{"compound": "cubic W2Zr", "space_group": "Fd-3m", "system": "neutral W vacancy, 24-site supercell", "method": "GGA-PBEsol", "electronic density of states near the Fermi level (within about 0.4 eV) [states/eV per atom]": 0.754}
{"compound": "monoclinic NbO4Y(001) slab", "space_group": "P2/c", "system": "slab thickness = 13.1 Å", "method": "GGA-PBEsol", "E_vac − E_VBM [eV]": 7.2}
{"compound": "CrB-type HfNi(001) slab", "system": "slab thickness = 6.0 Å", "method": "GGA-PBEsol", "electronic density of states near the Fermi level (within about 0.2 eV) [states/eV per atom]": 1.029}
{"compound": "monoclinic GeSiTi", "space_group": "C2/c", "method": "SevenNet-0 (machine-learned potential)", "formation energy [eV atom⁻¹]": -0.5}
{"compound": "trigonal FeNiSe2(11-20) slab", "space_group": "P-3m1", "system": "slab thickness = 5.4 Å", "method": "r²SCAN", "remark": "doubtful", "work function Φ [eV]": 4.9}
{"compound": "thiospinel Co2S4Zn", "system": "neutral S antisite on the Co site, 28-site supercell", "method": "GGA-PBE", "average outward relaxation of the first-neighbor shell around the defect [Å]": 0.128, "largest host-atom relaxation distance [Å]": 0.132}
{"compound": "tetragonal ordered Hf0.5Zr0.5O2(110) slab", "space_group": "I4_1/a", "system": "slab thickness = 5.4 Å", "method": "GGA-PBE", "mean NN distance [Å]": 2.066, "slab thickness between the outermost nuclei [Å]": 4.778, "minimum interatomic distance [Å]": 1.950}
{"compound": "hexagonal CoCu(11-20) slab", "space_group": "P-6m2", "system": "slab thickness = 6.2 Å", "method": "vdW-DF-cx", "remark": "doubtful: it includes the strain energy of another functional's geometry", "γ_surf [J/m^2]": 2.6}
{"compound": "Ge3Si", "space_group": "P63mc", "system": "P substituting for Si, 1 in 8", "method": "GGA-PBEsol", "substitution energy [eV]": 0.3}
{"compound": "cubic ordered InSb0.25As0.75", "space_group": "P-43m", "method": "GGA-PBEsol", "ρ [g/cm^3]": 5.654, "mean NN distance [Å]": 2.665, "unit cell dimension a [Å]": 6.185, "average bond length from As to its 4 closest atoms [Å]": 2.651, "average bond length from Sb to its 4 closest atoms [Å]": 2.764}
{"compound": "PtNiGeSi", "space_group": "Pmn21", "system": "(100) surface, 7.0 Å film", "method": "GGA-PBE", "remark": "doubtful: it includes the strain energy of another functional's geometry", "γ_surf [J/m^2]": 1.5}
{"compound": "monoclinic Nb2S5(100) slab", "space_group": "C2", "system": "slab thickness = 19.5 Å", "method": "r²SCAN", "E_vac − E_VBM [eV]": 6.5}
{"compound": "orthorhombic HfO4W(100) slab", "space_group": "Pmn2_1", "system": "slab thickness = 6.1 Å", "method": "r²SCAN", "theoretical minimum vertical band gap [eV]": 0.353}
{"compound": "monoclinic Co3Fe3Ni3PdPt2", "space_group": "Pm", "method": "GGA-PBEsol", "remark": "doubtful: the cell and its end members may not have kept one structure", "mixing enthalpy with respect to Pm FeCoPtNi and Pm FeCoPdNi [meV/atom]": -7.225}
{"compound": "PtS2", "space_group": "P-3m1", "system": "sheet, 1 layer", "method": "HSE", "theoretical minimum vertical band gap [eV]": 2.870}
{"compound": "cubic O3SrTi", "space_group": "Pm-3m", "system": "neutral Sr vacancy, 40-site supercell", "method": "RPBE", "remark": "doubtful", "total spin magnetic moment of the cell [μ_B]": 0.006}